First-principles data

Compound	Space group	System	Method	Remark	Result
half-Heusler CoSnTa	-	As(Sn), in the growth environment that most promotes this defect	r²SCAN with HSE06 band edges	further charges may be stable	formation energy (charge +1, Fermi level at VBM) -1.07 eV; formation energy (charge 0, Fermi level at VBM) 0.43 eV
orthorhombic Ag2ErSe4Tb	Cmm2	Zr(Tb), in the growth environment that most promotes this defect	r²SCAN with HSE06 band edges	further charges may be stable	formation energy (charge +1, Fermi level at VBM) 0.06 eV; formation energy (charge 0, Fermi level at VBM) 1.25 eV; formation energy (charge -1, Fermi level at VBM) 3.12 eV
monoclinic Ba2O3Zn	C2/c	N(O), 4e site at (0, 0.41, 0.25), most favorable growth conditions for the defect	r²SCAN with HSE06 band edges	-	formation energy (charge 0, Fermi level at VBM) 2.20 eV; formation energy (charge -1, Fermi level at VBM) 4.28 eV
triclinic BaP10Si7	P1	P(Si), Wyckoff site 1a, (x, y, z) = (0.67, 0.38, 0.17), atomic chemical potentials minimizing the defect formation energy	r²SCAN with HSE06 band edges	further charges may be stable	formation energy (charge +1, Fermi level at VBM) -0.23 eV; formation energy (charge 0, Fermi level at VBM) 0.99 eV; formation energy (charge -1, Fermi level at VBM) 2.15 eV